{"compound": "Li3Mg2Hg", "space_group": "No. 38", "method": "r²SCAN+rVV10", "magnetic moment per atom [μB/atom]": 0.00}
{"compound": "PbBi2NiO6", "space_group": "P21/c", "method": "r²SCAN+rVV10", "largest atomic magnetic moment [μ_B]": 1.60, "saturation magnetisation μ_0M_s [T]": 0.00, "energy of the lowest non-ferromagnetic order relative to the ferromagnetic state [meV per magnetic atom]": -17}
{"compound": "MgPt6Al8", "space_group": "R-3", "system": "(12-32) surface", "method": "DFT-r2SCAN", "surface energy [J m-2]": 1.53}
{"compound": "chalcopyrite CuGaTe2", "space_group": "I-42d", "method": "an optimally tuned hybrid (PBE-based)", "short-range HFX fraction α_SR (tuned) [%]": 28.1, "spread of the WF selected for tuning [Å²]": 7.13}
{"compound": "SnGe2O6", "space_group": "C2/c", "system": "neutral O vacancy", "method": "DFT-HSE06", "change in total supercell magnetisation on introducing a vacancy [μ_B]": 0.00}
{"compound": "ordered Hg0.125Zn0.875SnAs2", "space_group": "No. 82", "method": "HSEsol", "volumetric mass density [g/cm3]": 5.82, "energy relative to competing phases [meV/atom]": 2}
{"compound": "MgB2O4", "space_group": "Pbcn", "method": "DFT-r2SCAN", "particle elongation (Gibbs–Wulff construction)": 1.292, "equilibrium crystal shape (ECS) flatness": 1.52, "E_form (5 nm NP) [eV atom⁻¹]": -2.635}
{"compound": "Pb7ZnGa16Te16Se16", "space_group": "No. 1", "method": "DFT-PBEsol", "magnetic moment per atom [μB/atom]": 0.00}